Simulation summary

- scandium indium titanium selenide Sc₃In₃TiSe₈ (space group R3̄m, no. 166): HSE06 theoretical band gap with spin-orbit coupling 0.00 eV